DFT results

Formula & Space group & Case & lab value & Functional & Remark & Static εr \\
\hline
magnesium metaniobate (MgNb2O6) & #14 & - & MgNb2O6 (Pbcn): static permittivity = 21 (ceramic, 298 K) & PBEsol & - & 23.8 \\
Cu2GaBSe4 & #82 & - & - & PBEsol & doubtful & 12.5 \\
CsK2AsO4 & I-42m & at 10 GPa & - & PBEsol & - & 8.6 \\
CaAl2Se3S & #37 & - & - & r2SCAN & - & 13.3 \\